First-principles data

amorphous InGaZnO4 (cooled at 270 K/ps), Zn atom (bonded to 4 O at 1.95 to 2.05 Å), defect-free, quenched sample 5
functional: LAK on r2SCAN geometries
remark: such values missed their lab check; a learned potential made the glass
C_Q(⁶⁷Zn): 21.2 MHz